Simulation summary

gas-phase ligand exchange Ru(dmpd)2 + Al(CH3)3 → Ru(dmpd)(CH3) + Al(dmpd)(CH3)2, dmpd: 2,4-dimethylpentadienyl / ωB97X-D3(BJ) / entropy change at 298 K and 1 bar from the separated reactants to the singlet activated complex of step 1 of 2: -191.3 J/(mol K) / vibrational zero-point term in H(TS) − H(separated reactants) for elementary step 1 of 2 along the singlet route: 5.4 kJ mol⁻¹
gas-phase ligand-exchange reaction Rh(CH₂CHCH₂)₃ + Al(C₂H₅)₃ → Rh(CH₂CHCH₂)₂(C₂H₅) + Al(CH₂CHCH₂)(C₂H₅)₂ / ωB97X-D3(BJ) / entropy change at 298 K and 1 bar from the separated reactants to the singlet activated complex of step 1 of 2: -207.3 J/(mol K) / vibrational zero-point term in H(TS) − H(separated reactants) for elementary step 1 of 2 along the singlet route: 2.0 kJ mol⁻¹
gas-phase ligand exchange Ti(N(CH3)2)3Cp + AlH3 → TiH(N(CH3)2)2Cp + AlH2(N(CH3)2) / ωB97X-D3(BJ) / transition-state entropy at 298 K and 1 bar (relative to the separated reactants, singlet path): -189.0 J/(mol K) / zero-point contribution to the transition-state enthalpy (relative to the separated reactants, singlet path): 17.6 kJ/mol
gas-phase ligand-exchange reaction TiI₄ + Al(C₂H₅)₃ → Ti(C₂H₅)I₃ + Al(C₂H₅)₂I / ωB97X-D3(BJ) / entropy change at 298 K and 1 bar from the separated reactants to the singlet activated complex of step 2 of 2: -188.1 J/(mol K) / vibrational zero-point term in H(TS) − H(separated reactants) for elementary step 2 of 2 along the singlet route: 4.9 kJ mol⁻¹
the gas-phase silylation MoF5 + Si2H6 → Mo(SiH3)F4 + SiH3F / ωB97X-D3(BJ) / transition-state entropy at 298 K and 1 bar (relative to the separated reactants, doublet path): -184.9 J/(mol K) / zero-point contribution to the transition-state enthalpy (relative to the separated reactants, doublet path): 12.2 kJ/mol
gas-phase ligand-exchange reaction WOF₄ + AlH₃ → WH(O)F₃ + AlH₂F / ωB97X-D3(BJ) / entropy change at 298 K and 1 bar from the separated reactants to the singlet activated complex of step 2 of 2: -127.9 J/(mol K) / vibrational zero-point term in H(TS) − H(separated reactants) for elementary step 2 of 2 along the singlet route: 9.4 kJ mol⁻¹
gas-phase ligand exchange Ir(EtCp)(cod) + Al(CH3)3 → Ir(CH3)(cod) + Al(EtCp)(CH3)2, cod: 1,5-cyclooctadiene / ωB97X-D3(BJ) / entropy change at 298 K and 1 bar from the separated reactants to the singlet activated complex of step 1 of 2: -209.9 J/(mol K) / vibrational zero-point term in H(TS) − H(separated reactants) for elementary step 1 of 2 along the singlet route: 5.6 kJ mol⁻¹
the gas-phase ligand exchange Rh(CH2CHCH2)(CO)2 + BH3 → RhH(CO)2 + BH2CH2CHCH2 / ωB97X-D3(BJ) / entropy change at 298 K and 1 bar from the separated reactants to the singlet activated complex of step 2 of 2: -148.3 J/(mol K) / vibrational zero-point term in H(TS) − H(separated reactants) for elementary step 2 of 2 along the singlet route: 8.7 kJ mol⁻¹
gas-phase silylation Rh(hfac)(CO)2 + Si2H6 → Rh(SiH3)(CO)2 + SiH3OC(CF3)(CHC(CF3)(O)), hfac: hexafluoroacetylacetonate / ωB97X-D3(BJ) / entropy change at 298 K and 1 bar from the separated reactants to the singlet activated complex of step 1 of 2: -168.1 J/(mol K) / vibrational zero-point term in H(TS) − H(separated reactants) for elementary step 1 of 2 along the singlet route: 4.1 kJ mol⁻¹
gas-phase ligand exchange Rh(acac)(cod) + AlH3 → RhH(cod) + AlH2(acac), acac: acetylacetonate, cod: 1,5-cyclooctadiene / ωB97X-D3(BJ) / entropy change at 298 K and 1 bar from the separated reactants to the singlet activated complex of step 2 of 2: -148.3 J/(mol K) / vibrational zero-point term in H(TS) − H(separated reactants) for elementary step 2 of 2 along the singlet route: 10.4 kJ mol⁻¹
gas-phase ligand exchange Rh(acac)3 + BH3 → RhH(acac)2 + BH2OC(CH3)(CHC(CH3)(O)), acac: acetylacetonate / ωB97X-D3(BJ) / entropy change at 298 K and 1 bar from the separated reactants to the singlet activated complex of step 1 of 2: -149.7 J/(mol K) / vibrational zero-point term in H(TS) − H(separated reactants) for elementary step 1 of 2 along the singlet route: 12.9 kJ mol⁻¹
the gas-phase insertion AlF3 + SiH2 → Al(SiH2F)F2 / ωB97X-D3(BJ) / entropy change at 298 K and 1 bar from the separated reactants to the singlet activated complex of step 2 of 2: -149.8 J/(mol K) / vibrational zero-point term in H(TS) − H(separated reactants) for elementary step 2 of 2 along the singlet route: 13.8 kJ mol⁻¹